Calculated properties

According to HSE06, an unsaturated bond on Ge coordinated by three O atoms close to where nitrided GeO2 meets the Ge(001) surface (at a depth of 5.1 Å in amorphous GeO2 from interface 1) (remark: one site in one model; the defect moves or rebonds away from this site; this method missed its lab check) has a Fermi energy relative to the Ge VBM at which charge states +1 and 0 are equally stable of 0.38 eV.

According to HSE06, a Ge dangling bond (backed by three Ge) with N in place of the Ge near the interface of Al2O3 on Ge(001) (0.5 Å into the Ge from interface 2, the lower (001) face of Ge against Al2O3) (remark: one site in one model; this method missed its lab check) has a Fermi energy relative to the Ge VBM at which charge states 0 and -1 are equally stable of 0.59 eV and a Fermi energy relative to the Ge VBM at which charge states -1 and -2 are equally stable of 0.66 eV.